First-principles data

1. TiAg (space group Pm-3m): WC density of states within about 0.2 eV of the Fermi energy 0.922 states/eV per atom, average band velocity magnitude at EF 2.901 10⁵ m/s, spin polarization near EF -1.38 %, largest local magnetic moment (spin contribution) 0.680 μ_B
2. SnCu2SeS2 (space group C2/m): DFT (PBEsol) density of states within about 0.4 eV of the Fermi energy 0.485 states/eV per atom
3. rhombohedral Sb₂S₂Se (space group R3̄m): PET-MAD-S 1.6+D3(BJ) (machine-learned potential) V/N 25.1 A^3/atom
4. orthorhombic BaSr₄La (space group Amm2): DFT (r2SCAN) theoretical density 3.246 g/cm³, mean nearest-neighbour distance 4.128 angstrom, unit-cell edge length a 6.914 angstrom, length of lattice vector b 12.55 angstrom, unit cell dimension c 7.388 angstrom, average distance from the La site to its 12 nearest neighbors 4.209 angstrom
5. V5CN4 (space group R-3m): DFT (PBEsol) V/N 8.5 A^3/atom
6. orthorhombic SrMoO₃ (space group Imma), shear strain of +6.75% between the [100] and [001] directions: AM05+U calculated bandgap 0.00 eV
7. orthorhombic BaPbAsCl (space group Pmm2), at the lattice parameters of BaPbPCl: DFT (LDA) density of states within about 0.2 eV of the Fermi energy 0.312 states/eV per atom
8. orthorhombic LaCoH₅ (space group Immm), at 8 GPa: TASK density of states within about 0.2 eV of the Fermi energy 0.081 states/eV per atom
9. monoclinic GaAlBAs₃ (space group Cm), at the lattice parameters of GaAlBP₃: AK13 calculated smallest valence-to-conduction band gap at the same k-point 1.640 eV
10. InGeP (space group R3m): OFR2 density of states within about 0.2 eV of the Fermi energy 0.295 states/eV per atom, average band velocity magnitude at EF 8.255 10⁵ m/s, energy per atom referenced to the P63mc structure 9.15 meV/atom
11. ScRuSn5 (space group P4/mmm): DFT (PBEsol) ΔHf -0.24 eV per atom
12. rhombohedral KBrI₆ (space group R3̄m): DD-RSH-CAM calculated smallest valence-to-conduction band gap at the same k-point 2.560 eV